{"formula": "SrBaF4", "sg": "R-3m", "xc": "HSE12", "computed lowest direct bandgap [eV]": 9.363}
{"formula": "ordered ZnSn₀.₅Ge₀.₅P₂", "sg": "I-4, tetragonal", "case": "in the Cd₂SnGeP₄ lattice", "xc": "HSE06 hybrid DFT", "computed lowest direct bandgap [eV]": 1.167}